DFT results

Compound; Symmetry; Functional; Result
Pd7In5; P2/m; the RPA on formation and cohesion (on r2SCAN's orbitals); RPA cohesive energy 3.71 eV/atom
Ni₂Y; Cmcm; the RPA on formation and cohesion (on r2SCAN's orbitals); "RPA cohesive energy 4.64 eV/atom; random-phase-approximation (RPA) formation energy -0.37 eV/atom"